[HSE06] monoclinic HfO2, boron at an interstitial site, charge 0, spin 1/2, about C1 symmetry, nucleus: Hf with 7 O at 2.04 to 2.23 Å, 2.97 Å from the atom with the most spin (remark: hardly checked against measurements for such a metal; this charge is never the stable one; the orbital term is left out, and may be large; the isotropic part lacks core polarization): isotropic ¹⁷⁷Hf hyperfine coupling a = 25.5 MHz, axial ¹⁷⁷Hf hyperfine coupling b (A∥ = a + 2b) = 1.31 MHz